DFT results

Compound; Symmetry; Case; Functional; Remark; Surface energy [J/m2]
Zr2AlSi2; No. 15; (010) facet, 5.2 Å film; r²SCAN; -; 1.8
Ti3Co2; No. 123; (110) facet, 4.2 Å film; MEAM (force field); -; 2.4
LaRhPtAl2; No. 129; (100) facet, 8.7 Å film; vdW-DF3-opt1; doubtful: it includes the strain energy of another functional's geometry; 1.6
K3F2Br; Immm; (100) surface, 8.5 Å film; HSE06; -; 0.3
Zr2Co2Sn; P4/mbm; (101) surface, 11.9 Å film; r²SCAN; -; 1.8
MoRhPt; No. 107; (110) facet, 9.7 Å film; MACE-MPA-0 (machine-learned potential); -; 2.6
Nb4GaGe; P4/mcc; (101) surface, 6.0 Å film; optB88-vdW; doubtful: it includes the strain energy of another functional's geometry; 2.1
SrLaCuSe3; No. 11; (010) facet, 8.2 Å film; PET-OMAD-S (machine-learned potential); -; 0.6
AgTlS; No. 62; (010) facet, 8.7 Å film; MS0; doubtful: it includes the strain energy of another functional's geometry; 0.3
Ti6CBi2; No. 139; (101) facet, 14.5 Å film; PBEsol; -; 1.3
Ta8Sn; I4/mmm; (110) surface, 13.9 Å film; PBEsol; -; 3.1
La2Rh2In; No. 127; (100) facet, 11.4 Å film; HSE12; doubtful: it includes the strain energy of another functional's geometry; 1.0
Zr2RhNi6; No. 12; (001) facet, 6.0 Å film; r²SCAN; -; 2.4
Fe3Co2Ni7; C2; (001) surface, 6.0 Å film; BEEF-vdW; doubtful: it includes the strain energy of another functional's geometry; 2.2
Ta8Pt; No. 69; (001) facet, 13.6 Å film; r²SCAN; -; 2.9
double perovskite Sr2IrCuO6; -; (100) facet, 10.6 Å film; r²SCAN; not the ground state; 1.2
LiCaBi; No. 62; (100) facet, 11.5 Å film; r²SCAN; doubtful: the cell's symmetry or starting geometry may have kept it from a lower structure; 0.9
NbTi2C3; P-3m1; (11-20) surface, 9.2 Å film; LDA; doubtful: it includes the strain energy of another functional's geometry; 4.1
MgBe2Te3; Cc; (010) surface, 6.3 Å film; PBEsol; -; 0.4
Ag3Cu4; Cm; (010) surface, 6.9 Å film; r²SCAN; -; 1.3
MgInBr3; No. 62; (010) facet, 3.9 Å film; HSE06; -; 0.1
Tl2HgGeTe4; No. 121; (100) facet, 12.5 Å film; N12; doubtful: it includes the strain energy of another functional's geometry; 0.1
MgHf2Pt4Zn; No. 166; (10-10) facet, 5.2 Å film; PBEsol; -; 1.5
Hf2TiN2; No. 12; (001) facet, 22.5 Å film; r2SCAN+SOC; doubtful: it includes the strain energy of another functional's geometry; 2.5
Zr2Ni7; C2/m; (001) surface, 17.9 Å film; SOGGA; doubtful: it includes the strain energy of another functional's geometry; 2.6
La4SnSe3; No. 139; (100) facet, 15.4 Å film; PET-MAD-S 1.6 (machine-learned potential); -; 0.5
Ti5Sb3; I4/mcm; (101) surface, 12.0 Å film; HSE06; doubtful: it includes the strain energy of another functional's geometry; 1.0
ScAu2Si; Cmcm; (001) surface, 6.9 Å film; PBEsol; doubtful: the cells may differ in a second way, such as a distortion that only some of them made, so their differences needn't come from the stated change; 1.6
TiAl5; No. 12; (010) facet, 8.5 Å film; EAM (force field); -; 0.9
PdTl2; No. 140; (101) facet, 4.4 Å film; PET-OMat-S (machine-learned potential); -; 0.4
RbAgHgTe2; No. 12; (100) facet, 6.9 Å film; PBEsol; -; 0.2
Ti2ZnAl; No. 123; (110) facet, 9.9 Å film; PET-OMat-S (machine-learned potential); -; 1.6